Task: estimate the DFT-LDA result for CoPdSi2 in Pmc21.
Answer: electronic DOS in a window of about ±0.2 eV centered on the Fermi energy 0.285 states/eV per atom

Task: estimate the DFT-LDA result for hexagonal TaReS<sub>4</sub> in P-6m2.
Answer: electronic DOS in a window of about ±0.2 eV centered on the Fermi energy 0.734 states/eV per atom

Q: What does DFT (PBEsol) give for monoclinic Ta<sub>2</sub>W<sub>2</sub>MoN<sub>5</sub> in C2 (at a pressure of 2 GPa)?
A: The electronic DOS in a window of about ±0.2 eV centered on the Fermi energy is 0.404 states/eV per atom.

Task: estimate the r2SCAN meta-GGA result for orthorhombic TaOTe in Pmn2<sub>1</sub>.
Answer: electronic DOS in a window of about ±0.2 eV centered on the Fermi energy 0.595 states/eV per atom

Task: estimate the LAK result for LiCuPbN2 in P-4m2 (at 4 GPa) (remark: doubtful).
Answer: electronic DOS in a window of about ±0.2 eV centered on the Fermi energy 0.097 states/eV per atom

Task: estimate the DFT (PBEsol) result for a sheet of PdTa2S3Se3.
Answer: electronic DOS in a window of about ±0.2 eV centered on the Fermi energy 0.143 states/eV per atom

Task: estimate the DFT (PBE) result for orthorhombic TiCoPtAl in Pmmm ((001) biaxial strain, ε<sub>∥</sub> = -2.4%, ε<sub>⊥</sub> = 0).
Answer: electronic DOS in a window of about ±0.2 eV centered on the Fermi energy 0.738 states/eV per atom, average band velocity magnitude at E<sub>F</sub> 3.177 10⁵ m/s, degree of spin polarisation around E<sub>F</sub> 24.59 %, largest on-site spin moment 0.789 μ_B, strain energy per atom 23.66 meV per atom and avg. in-plane stress (+ = tension) -11.10 GPa

Task: estimate the vdW-DF-cx result for hexagonal Pt<sub>6</sub>Si<sub>2</sub>Ge in P-6.
Answer: electronic DOS in a window of about ±0.2 eV centered on the Fermi energy 0.204 states/eV per atom

Task: estimate the LAK result for CuPbAl2S5 in P3m1.
Answer: electronic DOS in a window of about ±0.2 eV centered on the Fermi energy 0.527 states/eV per atom

Task: estimate the DFT-LDA result for orthorhombic Ni<sub>2</sub>AuIn<sub>3</sub> in Cmmm.
Answer: electronic DOS in a window of about ±0.2 eV centered on the Fermi energy 0.480 states/eV per atom

Q: What does PW91 give for rhombohedral PbHgSeTe in R3m?
A: The electronic DOS in a window of about ±0.2 eV centered on the Fermi energy is 0.256 states/eV per atom and the average band velocity magnitude at E<sub>F</sub> is 5.698 10⁵ m/s.

Task: estimate the DFT (PBE) result for cubic TaIr<sub>3</sub> in Pm-3m (using the CrIr<sub>3</sub> cell parameters).
Answer: electronic DOS in a window of about ±0.2 eV centered on the Fermi energy 0.326 states/eV per atom and average band velocity magnitude at E<sub>F</sub> 6.679 10⁵ m/s

Q: What does DFT-LDA give for rhombohedral Ga<sub>2</sub>Se<sub>2</sub>Te in R3m?
A: The electronic DOS in a window of about ±0.2 eV centered on the Fermi energy is 0.308 states/eV per atom.

Q: What does AM05 give for orthorhombic PdAl in Pnma?
A: The electronic DOS in a window of about ±0.2 eV centered on the Fermi energy is 0.267 states/eV per atom.

Q: What does DFT-LDA give for trigonal Hf<sub>3</sub>AuZn<sub>2</sub> in P-3m1?
A: The electronic DOS in a window of about ±0.2 eV centered on the Fermi energy is 0.968 states/eV per atom.

Q: What does DFT (PBE) give for bcc Fe in Im-3m?
A: The electronic DOS in a window of about ±0.2 eV centered on the Fermi energy is 0.962 states/eV per atom, the average band velocity magnitude at E<sub>F</sub> is 3.965 10⁵ m/s, the degree of spin polarisation around E<sub>F</sub> is 47.85 %, the G<sub>H</sub> is 85.96 GPa, the Young's modulus E in the Hill approximation is 224.6 GPa and the C<sub>11</sub> is 278.8 GPa.
Experiment gives it a shear modulus of 82 GPa (α bcc), a Young's modulus of 200 GPa (α) and a C11 of 237 GPa (α, single crystal).